{"compound": "TlCrAsO6", "space_group": "C2", "system": "temperature: 300", "method": "Boltzmann equation in PET-OMat, on a structure that the potential relaxed and DFT didn't", "mean width of the phonons, as a share of their frequency, at 300 K by the Boltzmann equation in a learned potential [%]": 2.52, "share of the lattice thermal conductivity that is tunnelling between modes at 300 K by the Boltzmann equation in a learned potential [%]": 8.31, "share of the heat-carrying phonons' scattering that is by four-phonon collisions at 300 K by the Boltzmann equation in a learned potential [%]": 5.1, "free path beyond which half of the heat is carried at 300 K by the Boltzmann equation in a learned potential [nm]": 19.4}
{"compound": "calcium-ferrite-type CaGa₂O₄", "method": "r²SCAN+rVV10", "bulk modulus [GPa]": 195}
{"compound": "YMoN₂", "space_group": "C2/m", "method": "r2SCAN", "density [g/cm³]": 7.46, "energy above competing phases [meV/atom]": 174, "cohesive energy [eV/atom]": 5.97, "states at Fermi level [per eV per atom]": 0.17}
{"compound": "La₂PtO₄", "space_group": "Cmce", "system": "element: O, site: O2", "method": "the Bethe-Salpeter equation for an X-ray absorption spectrum (on r²SCAN's bands)", "remark": "at one of O's 2 sites", "cross-section at the first peak of the O K edge by the Bethe-Salpeter equation [Mb]": 1.49}
{"compound": "YScSe3", "space_group": "Cmcm", "system": "(011) surface", "method": "r²SCAN+rVV10", "surface energy [J/m²]": 0.67}
{"compound": "Y₃Ag₄Ge₄", "space_group": "Immm", "method": "r²SCAN+rVV10", "net magnetic moment [μB per atom]": 0.00}
{"compound": "NaPrPb", "space_group": "P63/mmc", "method": "Meep, on r²SCAN", "wire-grid extinction ratio at 248 nm [dB]": 21.7, "wire-grid transmittance at 248 nm [%]": 46}
{"compound": "La3SnS6", "space_group": "Cm", "method": "an optimally tuned hybrid (PBE-based)", "tuned share of exact exchange at short range [%]": 30.0, "spread of the Wannier function that it's tuned on [Å²]": 2.70}
{"compound": "SrGaTaO5", "space_group": "C2/c", "method": "HSE06", "calculated least direct gap [eV]": 5.34, "density [g/cm³]": 6.33, "energy above competing phases [meV/atom]": -12}
{"compound": "rutile SnO₂", "space_group": "P4₂/mnm", "system": "temperature: 600, doping: 21", "method": "a constant relaxation time in r²SCAN with spin-orbit coupling", "Seebeck coefficient with 10²¹ holes per cm³ at 600 K from the bands alone [μV/K]": 100.6}
{"compound": "RbAu2AsS4", "space_group": "I222", "method": "r²SCAN+rVV10", "volume [Å³ per atom]": 26.2}
{"compound": "stannite Cu₂CdSiTe₄", "method": "HSE06", "calculated least direct gap [eV]": 1.29}
{"compound": "stannite Cu₂HgGeTe₄", "system": "temperature: 300", "method": "Boltzmann equation in the hybrid HSE06", "remark": "k-mesh untested", "mean lattice thermal conductivity at 300 K by the Boltzmann equation in HSE06 [W/(m K)]": 2.71, "lattice thermal conductivity in its worst direction at 300 K by the Boltzmann equation in HSE06 [W/(m K)]": 2.29, "ratio of the best direction's lattice thermal conductivity to the worst's at 300 K by the Boltzmann equation in HSE06": 1.27}
{"compound": "ordered CaHg₀.₅Zn₀.₅S₂", "space_group": "I4̄", "method": "HSE06", "calculated least direct gap [eV]": 3.13}
{"compound": "Na₃LiWO₅", "space_group": "P1̄", "system": "(110) face", "method": "r2SCAN", "surface energy [J/m²]": 0.52}
{"compound": "CaHo₂ZrN₄", "space_group": "Fmm2", "method": "r2SCAN", "static dielectric constant": 37.8}